Q: What does DFT-r2SCAN give for MnCr2S4 [C2/m, monoclinic] (at 300 K)?
A: The phonon frequency below which 50% of the heat is carried is 76 cm⁻¹ and the phonon frequency below which 90% of the heat is carried is 183 cm⁻¹.

Task: estimate the DFT-r2SCAN result for BaYCuSeS2 [Cmcm] (remark: has imaginary modes).
Answer: most imaginary phonon frequency -25 cm⁻¹, highest phonon frequency ω_max 291 cm⁻¹ and zone-center wavenumber νLO of the highest longitudinal mode 291 cm⁻¹